First-principles data

Fr2SbF8 in C2/m; r²SCAN; formation energy -2.5 eV per atom
MnCo2Ga3 in P4/mmm; r²SCAN; formation energy -0.2 eV per atom
Al4FeNi15 in P4/mmm, No. 123; r²SCAN; formation energy -0.4 eV per atom
YPdAl in P21/m; r²SCAN; formation energy -0.9 eV per atom
La5OSi3 in P6_3/mcm, No. 193; r²SCAN; formation energy -1.3 eV per atom
Br6CaMnTl2 in R-3, No. 148; r2SCAN+U+rVV10; formation energy -1.4 eV per atom
GaTe5Y6 in C2/m, No. 12; r2SCAN+rVV10; formation energy -1.5 eV per atom
Cl6LiMn2 in P1, No. 1; r2SCAN+U; formation energy -1.5 eV per atom
HfPu2Rb2S6 in C2/m, No. 12; r2SCAN+rVV10; formation energy -1.9 eV per atom
Cu8Mg in I4/mmm, No. 139; r²SCAN; formation energy 0.0 eV per atom
CrP2W in Pmc2_1, No. 26; r²SCAN; formation energy -0.4 eV per atom
K3NaO6Pu2 in C2/c, No. 15; r²SCAN; formation energy -2.6 eV per atom
La3Zn11 in Immm, No. 71; r²SCAN; formation energy -0.4 eV per atom
La2Ni6ZnGe in C2/m; r²SCAN; formation energy -0.3 eV per atom
ScGa6Al2 in P21/c; r²SCAN; formation energy -0.1 eV per atom
ordered Hf2.5Zr2.5Sb3 in Amm2, No. 38; r²SCAN; formation energy -0.6 eV per atom
KCaNpBr6 in P-31c; r2SCAN+U; formation energy -2.1 eV per atom
BaAu2BiP in P21/m; r2SCAN+rVV10; formation energy -0.6 eV per atom
CeK3Te6U2 in C2/m, No. 12; r2SCAN+rVV10; formation energy -1.4 eV per atom
Ir3YZr2 in P4/mmm, No. 123; r²SCAN; formation energy -0.9 eV per atom
CH6Cl3PZn in P1; r2SCAN+rVV10; formation energy -0.6 eV per atom
disilver telluride in P4/nmm, No. 129; r²SCAN; formation energy -0.1 eV per atom [measured: Ag2Te (orthorhombic): formation enthalpy = -36 kJ/mol, or -0.124 eV/atom (298 K)]
Cu2Hf3Zn9 in Immm, No. 71; r²SCAN; formation energy -0.2 eV per atom
ClH4K5 in R-3m, No. 166; r²SCAN; formation energy -0.7 eV per atom